Calculated properties

- tetragonal lead(II) titanate: r2SCAN0 theoretical VBM–CBM gap 3.92 eV
- MgCdZn3Se5 (R3m): PET-OMat-S (machine-learned potential) G_H 21.16 GPa, E_Hill 55.61 GPa, elastic stiffness c11 78.34 GPa, elastic stiffness c12 37.25 GPa, elastic stiffness c13 31.03 GPa, elastic stiffness c33 93.67 GPa
- Al4C2Ge (R3m): revTPSS D(E) averaged from about 0.2 eV below to about 0.2 eV above E_F 0.267 states/eV per atom
- MgNiPCl (I-4m2): r2SCAN+rVV10 D(E) averaged from about 0.2 eV below to about 0.2 eV above E_F 0.776 states/eV per atom
- Ge4SSe2Te (Pm), 44% unlike-species pairs, Pm ordering: PBE+D2 theoretical VBM–CBM gap 0.57 eV
- Sn5S3Se7 (Cm), +2.4% biaxial strain parallel to (010), zero out-of-plane strain: PBE+D3(BJ) strain energy per atom 6.801 meV per atom, mean biaxial stress (tension positive) 1.759 GPa
- HfTi3Si3Ge (Pm): GGA-PBEsol mean atomic volume 15.4 Å^3/atom
- Cs2HgSe (Pm-3m): GGA-PBEsol (remark: doubtful: the gap is so narrow that the bands may be inverted) hole eff. mass (directional harmonic avg.) 1.083 mₑ
- InAlO3 (Pm-3m): GGA-PBE compression modulus 179 GPa
- Mg3Se2S (Cmc21), +0.5% biaxial strain in the (010) plane: PET-OMat-S (machine-learned potential) mean atomic volume 25.7 Å^3/atom
- SnPtSe4, sheet, +1.5% biaxial strain in its plane: PET-MAD-S 1.6 (machine-learned potential) strain energy per atom 4.989 meV per atom, mean in-plane stress (σ_xx + σ_yy)/2 (negative in compression) 1.248 N/m
- GaTe, sheet: GGA-PBEsol average electron effective mass 0.30 mₑ
- AgAl3 (Cmmm), uniaxial strain ∥ [010]: +0.8%: GGA-PBE D(E) averaged from about 0.2 eV below to about 0.2 eV above E_F 0.354 states/eV per atom
- Sn2PbSiGe4 (Pm): r²SCAN D(E) averaged from about 0.2 eV below to about 0.2 eV above E_F 0.056 states/eV per atom
- BaSrF2Cl2 (Imma), uniaxial strain ∥ [010]: -0.5%: GGA-PBE theoretical VBM–CBM gap 5.67 eV
- ZrTiTa2Si2 (Amm2), pressure: 9 GPa: r²SCAN cell parameter a 4.390 Å, cell parameter along the b axis 3.613 Å, lattice constant c 12.12 Å, ρ_calc 9.624 g/cm3, mean nearest-neighbour (NN) spacing 2.573 Å, min. Si–1NN distance 2.519 Å
- Mg2GeZnO4 (Amm2): GGA-PBEsol average electron effective mass 0.77 mₑ
- CaZn3O4 (I-42m), +0.5% uniaxial strain along [100]: GGA-PBEsol average electron effective mass 0.26 mₑ
- CuPt-ordered GaAlAs2: GFN1-xTB (tight binding) mean atomic volume 22.8 Å^3/atom
- Ga3PAs2 (P3m1): r²SCAN mean atomic volume 22.1 Å^3/atom
- Cu3PSb (Pmm2): GGA-PBEsol enthalpy of formation 0.06 eV per atom
- TiW2MoS8 (P3m1), -3% uniaxial strain along [11-20]: LDA (remark: doubtful: the average over energy may be far from the value at the Fermi level itself, and can even change the other way) D(E) averaged from about 0.4 eV below to about 0.4 eV above E_F 0.145 states/eV per atom
- CoNiCu2 (P4mm), biaxial ε_∥ = -3.6%, (001) plane: EAM (force field) strain energy per atom 19.11 meV per atom, mean biaxial stress (tension positive) -8.096 GPa
- TaAl (P-6m2): EAM (force field) (remark: doubtful: it relaxed to a cell whose proportions differ from the given one's by over 8%) mean atomic volume 17.6 Å^3/atom